Compound & Case & Theory & Remark & Result \\
\hline
fluorinated (0001)-oriented alpha-phase Al$_{2}$O$_{3}$, fluorine areal density 10.2×10¹⁴ cm⁻² & reaction Al(acnac)* + 2 F* → Al vacancy + AlF2(acnac)(g) (acnac = 4-iminopent-2-en-2-olate) at a top Al atom (originally bonded to 3 F and 3 O), after surface restructuring, in a cell of 1.37 nm² & HSE06-D3(BJ)//r2SCAN+rVV10 & not checked against measurements; the surface has many rebuilt forms, and lower ones may exist & ΔE$_{des}$ of the etch product 5.47 eV \\
CoCl$_{2}$(10$\bar{1}$4) with one added CoCl$_{2}$ unit & reaction CoBr2* → CoBr2(g) at the added Co atom (originally bonded to 4 Cl), 1.49 nm² supercell & rev-vdW-DF2//r2SCAN+rVV10 & not checked against measurements; its electronic state is in doubt & ΔE$_{des}$ of the etch product 1.44 eV \\
Ir(Me-amd)(CO)$_{2}$(g) + OH(g) → Ir(CH$_{3}$NC(CH$_{2}$)NCH$_{3}$)(CO)$_{2}$(g) + H$_{2}$O(g) & Me-amd: N,N'-dimethylacetamidinate & transition-state theory with Eckart tunneling on PW6B95-D3(BJ)//ωB97X-D3(BJ) & not checked against measurements; overstated, as the saddle lies below the reactants & log10 of the high-pressure-limit rate constant (cm³ molecule⁻¹ s⁻¹) at 100 °C -13.2; log10 of the high-pressure-limit rate constant (cm³ molecule⁻¹ s⁻¹) at 200 °C -13.4; log10 of the high-pressure-limit rate constant (cm³ molecule⁻¹ s⁻¹) at 300 °C -13.6; log10 of the high-pressure-limit rate constant (cm³ molecule⁻¹ s⁻¹) at 400 °C -13.6 \\
vapor-phase conversion of Ti(CH$_{3}$)$_{3}$I and Al(CH$_{3}$)$_{3}$ into Ti(CH$_{3}$)$_{4}$ and Al(CH$_{3}$)$_{2}$I by exchange of ligands & - & ωB97X-D3(BJ) & - & Ti–I bond distance (reacting bond, first reactant) 2.56 Å; Mayer bond order of the reacting Ti-I bond in the first reactant 1.08; Hirshfeld charge q_Ti in reactant 1 0.47 e; reacting Al-C bond distance in reactant 2 1.96 Å; MBO of the reacting Al–C bond in reactant 2 1.05; net atomic charge of Al in the second reactant from Hirshfeld analysis 0.59 e \\